Computed values

gaseous B(NH2)(NHtBu)2, name: aminobis(tert-butylamino)borane; r2SCAN-D4//ωB97X-D3(BJ) (remark: not checked against measurements); adiabatic ionization energy 7.22 eV
gaseous Cu(acac)(C2Me2), name: (acetylacetonato)(2-butyne)copper; B2GP-PLYP-D3(BJ)//ωB97X-D3(BJ) (remark: not checked against measurements; the double hybrid and the other functionals disagree); adiabatic ionization energy 8.03 eV
gaseous CoCp(CO)(thf), name: carbonyl(cyclopentadienyl)(tetrahydrofuran)cobalt; ωB97M-V//ωB97X-D3(BJ) (remark: not checked against measurements; a ground state's spin is unsure); adiabatic ionization energy 5.77 eV
gaseous Sb(iPr)2, name: diisopropylantimony; ωB97M-V//ωB97X-D3(BJ) (remark: not checked against measurements); adiabatic ionization energy 7.06 eV